DFT results

## gas-phase dissociation Te(OMe) → Te + OCH3
CCSD(T)//ωB97X-D3(BJ) results
remark: not checked against measurements
D_0: 2.14 eV

## dissociation of adsorbed CH2CH(O)CHC into adsorbed CHCH(O)CHC and H on Ir(111)
optB88-vdW//rev-vdW-DF2 results
remark: not checked against measurements
reaction energy at infinite separation of the adsorbed species: 0.45 eV

## Si(110) with a monolayer of H (one on each outermost Si atom), etch step (*Si)(*SiH)SiCl2 → the surface without it + SiCl2(g) (SiCl2 leaving; once the site has reacted with 1 HCl), computational cell spanning 1.25 nm² in the surface plane
RPBE//r²SCAN+rVV10 results
remark: r2SCAN+rVV10 missed its lab check on barriers
activation energy: 0.91 eV
Ea,rev (from adsorbed products): 0.71 eV

## Si44N62H26 supercell representing amorphous SiN:H with 20 at% H, reaction Si-H + NH3 → Si-NH2 + H2 of one molecule with one Si-H bond, at one 1.49 Å bond picked for a low product, with the attacked Si bonded to 1 H and 3 N, and the leaving H to 1 Si, in the product
r²SCAN+rVV10 results
remark: the glass is a bond-switching model; other bonds change too
Bader charge on Si at the site of attack: 3.08 e
Bader charge on the N atom of the molecule: -1.66 e